1. HfGeZrTiO8 (space group P2, #3): MACE-MPA-0 (machine-learned potential) (remark: doubtful: the cell and its end members may not have kept one structure) enthalpy of mixing ΔH_mix from the P2 end members Hf2ZrTiO8 and Ge2ZrTiO8 6.691 meV per atom